Calculations on the (001) surface of Ni2PtF8 (space group C2/m) (12.5 Å film) with PBEsol+DMFT (remark: not the ground state) yield a largest screened d-shell local moment in the paramagnetic phase of 1.935 Bohr magnetons and a maximum equal-time d-shell moment of 1.953 Bohr magnetons. Calculations on Fe3Co2Pd (space group P4/mmm, No. 123) with EAM (force field) (remark: doubtful: it relaxed to a cell whose proportions differ from the given one's by over 8%; without LO-TO splitting) yield a highest phonon wavenumber at q = 0 (without LO–TO splitting) of 280 cm-1. With TASK, we obtain for the neutral Ar interstitial (Ar_i) in Hf6PdGa2 (space group P-62m, No. 189) (periodic cell with 27 atoms) an electronic DOS in a window of about ±0.4 eV centered on the Fermi energy of 0.600 states/eV per atom. With WC, we obtain for a CsInBiH(11-20) slab (space group P3m1, No. 156) (9.5-Å-thick slab) (remark: doubtful: it includes the strain energy of another functional's geometry) a surface energy σ of 0.34 J m-2. Calculations on ordered TiSi1.25Ge0.75 (space group Cm, No. 8) with DFT (r2SCAN) yield a ρ of 5.111 g/cm^3, an average nearest-neighbor distance ⟨dNN⟩ of 2.531 Å, a lattice parameter a of 7.143 Å, a lattice constant b of 7.190 Å, a c-axis lattice parameter of 7.182 Å and a lattice angle β of the conventional cell of 104.4 °. With vdW-DF2, we obtain for a neutral Zn-on-Zr antisite (Zn_Zr) in Zr2Zn3 (space group P4/mbm, No. 127) (30-atom supercell, Zr-rich conditions) (remark: doubtful: it includes the strain energy of another functional's geometry) an E_f of 1.20 eV. Calculations on a (11-20) surface slab of ScVB4 (roughly 8 Å in thickness, outermost Sc sites occupied by Ti) with DFT (PBEsol) yield an electronic DOS in a window of about ±0.2 eV centered on the Fermi energy of 0.541 states/eV per atom. Calculations on Mg3PtPd2 (space group P4/mmm, No. 123) with r2SCAN+SOC yield a ΔHf of -0.77 eV atom⁻¹. Calculations on Au7Ag3 (space group C2/m, No. 12) with DFT (r2SCAN) yield a lattice parameter a of 14.94 Å, a lattice constant b of 4.039 Å, a c-axis lattice parameter of 5.886 Å and a lattice angle β of the conventional cell of 101.0 °. Calculations on SrAuSi (space group P-6m2) with DFT (PBEsol) (remark: doubtful) yield an electronic DOS in a window of about ±0.4 eV centered on the Fermi energy of 0.540 states/eV per atom. Calculations on La2AgGa10 (space group C2/m, No. 12) with r2SCAN+SOC yield an electronic DOS in a window of about ±0.4 eV centered on the Fermi energy of 0.276 states/eV per atom. Calculations on tin monosulfide (space group P4/nmm, No. 129) with DFT (PBEsol) yield a ΔHf of -0.47 eV atom⁻¹. When SnS (Pnma) is measured, the formation enthalpy is -100 kJ/mol (298 K). Calculations on the (100) surface of FrCuO (space group Cmcm) (9.1 Å film) with MS0 yield an electron affinity (EA) of 1.54 eV. With DFT (LDA), we obtain for Zn incorporated on the Ga sublattice (Zn_Ga) (site 2 of 2) in AgGa2Se4 (space group I-4, No. 82) (site fraction 1/10) an electronic DOS in a window of about ±0.4 eV centered on the Fermi energy of 0.634 states/eV per atom. Calculations on a neutral Mn vacancy in ZrMnPt2 (space group I4/mmm) (32-atom cell, from the pure elements) with DFT (r2SCAN) yield an E_f of 0.90 eV. With rVV10, we obtain for As incorporated on the Se sublattice (As_Se) (site 4 of 5) in HfPt3Se5Te3 (space group P3m1, No. 156) (site fraction 1/15) an energy of substitution of 0.16 eV.